{"formula": "6H-zinc sulphide", "xc": "DFT-PBE", "lattice parameter a [Å]": 3.845, "c [Å]": 18.86, "theoretical density [g/cm3]": 4.019, "mean NN distance [Å]": 2.355, "shortest nearest-neighbor distance [Å]": 2.355, "observed": "a = 3.821, c = 18.73 Å (6H), density 4.099 g/cm³ (6H)"}
{"formula": "HfZrNbN3", "sg": "No. 44", "xc": "DFT (r2SCAN)", "near-Fermi-level density of states (DOS, window half-width ≈ 0.2 eV) [states/eV per atom]": 0.302}